a mean-field microkinetic model on optB88-vdW//rev-vdW-DF2 (worse than guessing on published processes) gives the Rh(EtCp)(COD)/purge/H₂O/purge recipe for thermal ALD of Rh on Rh(111) (doses: 10 Pa for 2 s then 100 Pa for 10 s, with 5 s purges, cod: 1,5-cyclooctadiene) (remark: this model missed its lab check; the model has no sink for the precursor's carbon, so any that stays limits growth; no growth of Rh, with solid C favoured; that may be false, as this functional puts deposition too far uphill; the cycles swing, perhaps falsely, and their mean is taken) a net Rh growth per cycle (300 °C) of 0.036 atoms/nm².